HSE06 on r2SCAN geometries gives an H atom (of a hydroxyl; nearest O at 0.979 and 2.00 Å; its O has Ga at 1.82 Å (which has 4 O), Ga at 2.04 Å (4 O)) at interstitial H (charge -1; as a hydroxyl; nearest metals Ga at 2.4 Å, Ga at 2.6 Å, Ga at 3.0 Å, Ga at 3.4 Å and Ga at 3.4 Å) in Ga2O3 (amorphous) (remark: such values missed their lab check, which had only other elements; a learned potential made the glass; metals trap two of the electrons; includes a lasting rearrangement of the glass) a ²H C_Q of 0.255 MHz and an EFG asymmetry parameter η of 0.07.

r²SCAN gives an H atom (neighbours In at 1.86 Å (which has 5 O), Ga at 2.04 Å (4 O), In at 2.11 Å (6 O); nearest O at 2.35 and 2.38 Å) at an O vacancy with one H 2.8 Å away (charge -1; as H on metal; the missing O was bonded to 3 In; the metals nearest to the vacant site are In at 1.6 Å, In at 1.8 Å, In at 2.3 Å, In at 3.2 Å and Ga at 3.6 Å) in amorphous In-Ga-Zn oxide (In:Ga:Zn = 3:1:1) (remark: such values missed their lab check, which had only other elements; a learned potential made the glass; it may ionize in a larger cell; metals trap two of the electrons, and in HSE06 such forms are almost never as stable as charge +1; the sign means little, as η is near 1) a ²H C_Q of -0.027 MHz and an EFG asymmetry parameter η of 0.99.

HSE06 on r2SCAN geometries gives an H atom (of a hydroxyl; nearest O at 1.054 and 1.44 Å; its O has Ga at 1.83 Å (which has 4 O), Ga at 1.92 Å (3 O)) at interstitial H (charge -1; as a hydroxyl; nearest metals Ga at 2.3 Å, Ga at 2.4 Å, Ga at 2.6 Å, Ga at 2.7 Å and Zn at 3.1 Å) in a-GaZnO (Ga:Zn = 5:1) (remark: such values missed their lab check, which had only other elements; a learned potential made the glass; metals trap two of the electrons) a ²H C_Q of 0.099 MHz and an EFG asymmetry parameter η of 0.22.

r²SCAN gives an H atom (neighbours In at 1.82 Å (which has 4 O), Zn at 2.17 Å (4 O), In at 2.42 Å (5 O); nearest O at 2.40 and 2.55 Å) at an O vacancy with one H 2.4 Å away (charge -1; as H on metal; the missing O was bonded to 1 In and 2 Zn; the metals nearest to the vacant site are Zn at 1.5 Å, Zn at 1.6 Å, In at 2.4 Å, Zn at 2.8 Å and Zn at 2.9 Å) in amorphous In-Ga-Zn-O (In:Ga:Zn = 5:1:6) (remark: such values missed their lab check, which had only other elements; a learned potential made the glass; it may ionize in a larger cell; metals trap two of the electrons, and in HSE06 such forms are almost never as stable as charge +1) a ²H C_Q of 0.039 MHz and an EFG asymmetry parameter η of 0.04.